Simulation summary

Task: estimate the r2SCAN result for Sr<sub>2</sub>Bi<sub>2</sub>O<sub>2</sub>Te<sub>3</sub> in C2/m, no. 12.
Answer: density ρ 6.49 g/cm3, E<sub>compound</sub> − E<sub>competing</sub> phases -39 meV atom⁻¹ and atomization energy per atom 3.82 eV/atom

Task: estimate the r2SCAN result for La<sub>3</sub>B<sub>2</sub>N<sub>4</sub> in Immm, no. 71.
Answer: density ρ 6.41 g/cm3, E<sub>compound</sub> − E<sub>competing</sub> phases -17 meV atom⁻¹, atomization energy per atom 6.32 eV/atom and density of states at the Fermi energy 0.12 per eV per atom
In the lab, La3B2N4 (Immm) shows a density of 6.43 g/cm³ (orthorhombic, single crystal, calculated from X-ray cell, X-ray diffraction).

Task: estimate the r2SCAN result for NaBaAgH<sub>4</sub> (sodium barium silver hydride) in P3m1, no. 156.
Answer: density ρ 4.16 g/cm3, E<sub>compound</sub> − E<sub>competing</sub> phases 36 meV atom⁻¹ and atomization energy per atom 2.51 eV/atom

Task: estimate the r2SCAN result for Li2ZrTeO6 in R3.
Answer: density ρ 5.10 g/cm3, E<sub>compound</sub> − E<sub>competing</sub> phases -2 meV atom⁻¹ and atomization energy per atom 5.12 eV/atom

Task: estimate the r2SCAN+rVV10 result for La6GaSi2 in Immm.
Answer: density ρ 5.94 g/cm3, E<sub>compound</sub> − E<sub>competing</sub> phases 28 meV atom⁻¹, atomization energy per atom 4.78 eV/atom and density of states at the Fermi energy 0.79 per eV per atom

Task: estimate the r2SCAN result for BaSe<sub>2</sub>S in P2<sub>1</sub>, no. 4.
Answer: density ρ 4.93 g/cm3, E<sub>compound</sub> − E<sub>competing</sub> phases 1 meV atom⁻¹ and atomization energy per atom 3.77 eV/atom

Q: What does r2SCAN+rVV10 give for K<sub>2</sub>S<sub>3</sub> (potassium sulfide) in Cmc2<sub>1</sub>, no. 36?
A: The density ρ is 2.20 g/cm3, the E<sub>compound</sub> − E<sub>competing</sub> phases is -35 meV atom⁻¹ and the atomization energy per atom is 3.19 eV/atom.
Measurements on it find a density of 2.102 g/cm³.

Task: estimate the r2SCAN result for Y2O2(CO3) in Cmcm.
Answer: density ρ 4.62 g/cm3, E<sub>compound</sub> − E<sub>competing</sub> phases 32 meV atom⁻¹ and atomization energy per atom 6.82 eV/atom

Q: What does r2SCAN+rVV10 give for Si2Te in Cmcm?
A: The density ρ is 3.92 g/cm3, the E<sub>compound</sub> − E<sub>competing</sub> phases is 54 meV atom⁻¹, the atomization energy per atom is 4.04 eV/atom and the density of states at the Fermi energy is 0.08 per eV per atom.

Task: estimate the r2SCAN+rVV10 result for TlSnTe2 in P-3m1.
Answer: density ρ 7.35 g/cm3, E<sub>compound</sub> − E<sub>competing</sub> phases 17 meV atom⁻¹, atomization energy per atom 3.00 eV/atom and density of states at the Fermi energy 0.40 per eV per atom

Task: estimate the r2SCAN result for HfVAs (hafnium vanadium arsenide) in Pnma, no. 62.
Answer: density ρ 10.43 g/cm3, E<sub>compound</sub> − E<sub>competing</sub> phases -84 meV atom⁻¹, atomization energy per atom 5.52 eV/atom and density of states at the Fermi energy 0.37 per eV per atom

Q: What does PBEsol give for Ti<sub>2</sub>CN in R-3m, no. 166?
A: The density ρ is 5.27 g/cm3, the E<sub>compound</sub> − E<sub>competing</sub> phases is 7 meV atom⁻¹ and the density of states at the Fermi energy is 0.33 per eV per atom.